Simulation summary

PBEsol+D3(BJ) predicts that 2H-silicon carbide in P63mc (+1.6% uniaxial deformation along [1-100], cell otherwise fixed) has a theoretical energy band gap of 2.18 eV. When unstrained SiC (2H, P63mc) is measured, the band gap is 3.2 eV.
r2SCAN gives ZrTiNi2Ge4 in P4mm (at p = 15 GPa) a lattice parameter a of 3.639 Å, a c of 8.427 Å, a ρ of 8.139 g/cm^3, a mean distance to the closest neighbouring atom of 2.477 Å, a minimum first-shell distance around Ti of 2.641 Å and a maximum first-shell bond length around titanium of 2.744 Å.